Computed values

Within PBEsol, a neutral Sn vacancy in Sr3AgSn3 (space group C2/m) (Sn-rich) is found to have a formation enthalpy of 1.72 eV.
A neutral O vacancy in Ac5Pd2O12 (space group C2/m) (O-rich) was studied in r²SCAN, where its formation enthalpy equals 1.10 eV.
Within r²SCAN, a neutral vacant nitrogen site (Va_N) in N3ZnZr6 (space group P21/m) (N-rich growth conditions) is found to have a formation enthalpy of 4.04 eV.
Within r2SCAN+D4, a neutral vacant selenium site (Va_Se) in Bi4GeSe7 (space group P-3m1) (Se-rich growth conditions) is found to have a formation enthalpy of 1.81 eV.